Computed values

r2SCAN+rVV10 gives vulcanite CuTe (Pmmn) a calculated band gap of 0.00 eV.